Simulation summary

Task: estimate the rev-vdW-DF2 result for the band of the torsion of OH bonded to Si (one mode per cell) at the reacting site before the step O-H* + Si(nPr)(OMe)3 → O-Si(OMe)3* + C3H8 on amorphous SiO2 with 4.1 OH/nm² (1.5 nm² cell) (remark: not checked against measurements; one small patch, and a learned potential made the glass; less sure, as it couples to atoms that were held).
Answer: integrated IR absorption intensity per cell, polarised along the surface normal 18 km/mol